DFT results

clean Mo(110) vs. amorphous SiO2 with 4.1 OH/nm², initial uptake of MoCl5 after the inhibitor diethyl disulfide (100 Pa; a layer with a one-molecule gap in each cell wherever it stays), at 10 Pa precursor by transition-state theory on optB88-vdW//r2SCAN+rVV10 (no better than guessing on published processes) (remark: r2SCAN+rVV10 missed its lab check on sticking probabilities; first steps on ideal surfaces, not a film's selectivity; one patch of a glass that a learned potential made; the slab has a lower form; this approach missed its lab check on selectivity; uptake on Mo(110) is rough; uptake on SiO2 may be too low) -> log10 of the uptake rate on Mo(110) over that on SiO2 (250 °C) 0.0, log10 of the uptake rate on Mo(110) over that on SiO2 (400 °C) 0.4, log10 of the uptake rate on Mo(110) over that on SiO2 (550 °C) 1.0